A Zn atom (neighbours O at 1.91 and 1.96 Å; H at 1.55 Å; nearest metal Zn at 3.03 Å; 1.55 Å from the defect) at interstitial H (charge -1; as H on metal; nearest metals Zn at 1.6 Å, Ga at 2.4 Å, Ga at 2.6 Å, Zn at 3.3 Å and Zn at 3.4 Å) in a-InGaZnO₄ obtained at a quenching rate of 270 K ps⁻¹ was studied in LAK on r2SCAN geometries (remark: such values missed their lab check; a learned potential made the glass; usually not the lowest form at this charge; includes a lasting rearrangement of the glass), where its C_Q (e²qQ/h) of ⁶⁷Zn equals 49.3 MHz and its quadrupolar asymmetry parameter η_Q equals 0.65.